crystal	symmetry	case	theory	result
BaLi2	P6/mmm	using the BaAu2 cell parameters	r2SCAN meta-GGA	density of states within about 0.2 eV of the Fermi level 0.679 states/eV per atom; mean Fermi velocity 4.236 10⁵ m/s
Nb2SSeTe2	P3m1	-	rev-vdW-DF2	density of states within about 0.2 eV of the Fermi level 1.179 states/eV per atom